Computed values

rev-vdW-DF2 run on TiNb2TaC3 in R3m, no. 160 finished: DOS within ~0.2 eV of EF = 0.508 states/eV per atom
PET-MAD-S 1.6+D3(BJ) (machine-learned potential) run on Ta3Nb3As3Sb2P in C2, -2.25% biaxial strain in the (001) plane finished: elastic strain energy = 23.14 meV/atom, average in-plane stress (tensile positive) = -9.525 GPa
PBEsol run on CaBi2O6 in P-31m, no. 162, (0001) biaxial strain, ε = -0.5% finished: volume = 15 Å³ per atom
PBEsol run on Co2Ni4AlGe5 in I4/mmm, no. 139 finished: heat of formation = -0.2 eV per atom
HSE06 run on BaCaCuGa in R3m, no. 160 finished: volume = 34 Å³ per atom
PET-OMAD-S (machine-learned potential) run on YPd2Al in P63/mmc, no. 194, [11-20]–[1-100] shear strain: +2.25% finished: elastic strain energy = 1.103 meV/atom, τ = 0.862 GPa
MACE-MPA-0 (machine-learned potential) run on CuAgCdSiSe2Te2 in P1 finished: heat of formation = -0.3 eV per atom
PBEsol run on Ru2Ni in P-62m, no. 189 finished: heat of formation = 0.1 eV per atom
HSE06 run on NbW2TiC4 in Cmm2, no. 35 finished: DOS within ~0.2 eV of EF = 0.383 states/eV per atom
r2SCAN run on PbAgO2 in P4/mmm, no. 123 finished: B0 = 110 GPa
PET-OMat-S (machine-learned potential) run on Mo2CuRuNi2Ga2 in C222 finished: modulus of rigidity (Hill average) = 52.58 GPa, modulus of elasticity (Hill average) = 144.3 GPa, Poisson's ratio from the Hill-averaged bulk and shear moduli = 0.372, vL (polycrystal) = 5.231 km/s, S-wave velocity of the polycrystalline material = 2.360 km/s, Debye temperature (elastic) = 332.9 K
PET-OMat-S (machine-learned potential) run on YScGa2N4 in P4/mmm, no. 123, using the YScIn2N4 cell parameters (remark: without LO-TO splitting) finished: highest optical phonon frequency at Γ = 482 1/cm